Simulation summary

According to r2SCAN+rVV10, a C atom (in C2H4; bonded to 2 H and C, and to Si of the surface) of reacted C2H4 (turned into C3H7 (with CH3 from the slab, on Si)) on CH3-terminated Si(111) (one CH3 per surface Si atom) (surface coverage 0.87 nm⁻²) (remark: other products may be lower) has an interatomic distance between bonded C and H atoms of 1.09 Å, a bond distance R(C–C) of 1.52 Å, a distance from adsorbate C to the bonded surface Si atom of 1.92 Å and a height above the topmost non-hydrogen atom of the adsorbate-free surface of 0.0 Å.
According to r2SCAN+rVV10, a surface C atom (bonded to 3 H, and to C of the adsorbate; 0.4 Å above the adsorbate-free surface's top heavy atom) beside reacted AlMe2Cl (split into CH3AlCl (on O) and C2H6 (with CH3 from the slab, with no bond to the surface)) on α-cristobalite SiO2(101) slab carrying 4.9 OCH3 per nm² of surface (surface coverage 0.61 nm⁻²) (remark: other products may be lower) has an interatomic distance between bonded C and H atoms of 1.09 Å and a bond length from surface C to adsorbate C of 1.52 Å.
At the r2SCAN+rVV10 level, a C atom (bonded to H and 2 C, and to W of the surface; C-C 1.44 to 1.45 Å, C-surface W 2.52 Å; one of 2 alike) of intact adsorbed benzaldehyde on uncovered (110) face of tungsten (surface coverage 0.88 nm⁻²) shows an interatomic distance between bonded C and H atoms of 1.09 Å and a height above the topmost non-hydrogen atom of the adsorbate-free surface of 2.2 Å.
At the r2SCAN+rVV10 level, a C atom (bonded to H and 2 C; one of 2 alike) of intact adsorbed thiophene on bare, unpassivated (101) surface of the anatase polymorph of TiO2 (surface coverage 0.86 nm⁻²) shows an interatomic distance between bonded C and H atoms of 1.08 Å, a d_min(C–C) of 1.36 Å, a longest C-C bond distance of 1.43 Å and a height above the topmost non-hydrogen atom of the adsorbate-free surface of 2.7 Å.
According to r2SCAN+rVV10, a C atom (in C16H41HfN4; bonded to 2 H, N and C; C-N 1.47 Å, C-C 1.52 Å; one of 5 alike) of reacted Hf(NEt2)4 (turned into C16H41HfN4 (with H from the slab, on O)) on hydroxylated monoclinic HfO2 (-111) facet with 2.3 terminal OH and 2.3 μ-OH groups per nm² (surface coverage 0.57 nm⁻²) (remark: other products may be lower) has an interatomic distance between bonded C and H atoms of 1.10 Å and a height above the topmost non-hydrogen atom of the adsorbate-free surface of 4.0 Å.
According to r2SCAN+rVV10, a C atom (in C8H13Pt; bonded to 3 H and Pt) of reacted Pt(MeCp)Me3 (split into C8H13Pt (on Ta) and CH3 (on Ta)) on uncovered (110) face of tantalum (surface coverage 0.81 nm⁻²) (remark: other products may be lower) has an interatomic distance between bonded C and H atoms of 1.09 Å, an interatomic distance between bonded C and Pt atoms of 2.14 Å and a height above the topmost non-hydrogen atom of the adsorbate-free surface of 4.0 Å.
According to r2SCAN+rVV10, a C atom (bonded to 2 H and 2 C; one of 2 alike) of intact adsorbed BuOH on uncovered (0001) face of cobalt (surface coverage 1.19 nm⁻²) has an interatomic distance between bonded C and H atoms of 1.10 Å, a bond distance R(C–C) of 1.52 Å and a height above the topmost non-hydrogen atom of the adsorbate-free surface of 3.5 Å.
According to r2SCAN+rVV10, a C atom (in C9H17N2Zr; bonded to H, 2 C and Zr; one of 5 alike) of reacted ZrCp(NMe2)3 (split into C9H17N2Zr (on Al and N) and C2H6N (on Al)) on bare (10-10) face of AlN (surface coverage 0.59 nm⁻²) (remark: other products may be lower) has an interatomic distance between bonded C and H atoms of 1.08 Å, a bond distance R(C–C) of 1.41 Å, an interatomic distance between bonded C and Zr atoms of 2.55 Å and a height above the topmost non-hydrogen atom of the adsorbate-free surface of 4.2 Å.
According to r2SCAN+rVV10, a C atom (bonded to H, 2 C and Zr; one of 5 alike) of intact adsorbed ZrCp(NMe2)3 on clean Ge(100)-p(2×2) surface with asymmetric dimers (surface coverage 0.78 nm⁻²) has an interatomic distance between bonded C and H atoms of 1.08 Å, a d_min(C–C) of 1.41 Å, a longest C-C bond distance of 1.42 Å, an interatomic distance between bonded C and Zr atoms of 2.52 Å and a height above the topmost non-hydrogen atom of the adsorbate-free surface of 3.9 Å.
According to r2SCAN+rVV10, a C atom (in C8H12Pt; bonded to H, 2 C and Pt) of reacted Pt(MeCp)Me3 (split into C9H15Pt (on N and Si) and H (on N)) on bare β-Si3N4(0001) (coverage 0.67 per nm²) (remark: the surface is metastable, as it has a lower form; other products may be lower) has an interatomic distance between bonded C and H atoms of 1.09 Å, a d_min(C–C) of 1.46 Å, a longest C-C bond distance of 1.52 Å, an interatomic distance between bonded C and Pt atoms of 2.21 Å and a height above the topmost non-hydrogen atom of the adsorbate-free surface of 2.4 Å.
According to r2SCAN+rVV10, a C atom (in C2H3O2; bonded to 3 H and C) of reacted acetic acid (split into C2H3O2 (on Y) and H (on O)) on fluorinated bixbyite-type Y2O3(111) with 3.1 F atoms/nm² in bridge sites (surface coverage 0.52 nm⁻²) (remark: other products may be lower) has an interatomic distance between bonded C and H atoms of 1.09 Å, a bond distance R(C–C) of 1.50 Å and a height above the topmost non-hydrogen atom of the adsorbate-free surface of 2.5 Å.
At the r2SCAN+rVV10 level, a C atom (bonded to 3 H and C; one of 4 alike) of intact adsorbed Zr(NEtMe)4 on uncovered (110) face of molybdenum (surface coverage 0.65 nm⁻²) shows an interatomic distance between bonded C and H atoms of 1.09 Å, a bond distance R(C–C) of 1.53 Å and a height above the topmost non-hydrogen atom of the adsorbate-free surface of 4.3 Å.